Calculated properties

Formula  Case  Functional  Remark  Lower limit of log10 of the uptake rate on Cl-terminated Si over that on SiO2 (400 °C)  Lower limit of log10 of the uptake rate on Cl-terminated Si over that on SiO2 (500 °C)  Lower limit of log10 of the uptake rate on Cl-terminated Si over that on SiO2 (600 °C)  Upper limit of log10 of the uptake rate on Cl-terminated Si over that on SiO2 (400 °C)  Upper limit of log10 of the uptake rate on Cl-terminated Si over that on SiO2 (500 °C)  Upper limit of log10 of the uptake rate on Cl-terminated Si over that on SiO2 (600 °C)
chlorine-terminated silicon (100) (2×1, one chlorine per dimer atom) compared to amorphous SiO2 with 4.1 OH groups per square nanometer  initial uptake of SiH3Cl with no inhibitor, precursor pressure of 10 Pa  transition-state theory on r2SCAN+rVV10 (no better than guessing on published processes)  this method missed its lab check on sticking probabilities; first steps on ideal surfaces, not a film's selectivity; one patch of a glass that a learned potential made; the limits are for a further step that takes 1 s or no time; the slab has a lower form; this approach missed its lab check on selectivity  -22.0  -20.9  -20.0  -6.4  -5.5  -4.8